Simulation summary

formula & space group & system & functional & average volume per atom [Å3/atom] \\
\hline
Mg4CuGa & I422, No. 97 & (100) biaxial strain, ε = +3% & DFT-PBEsol & 19.1 \\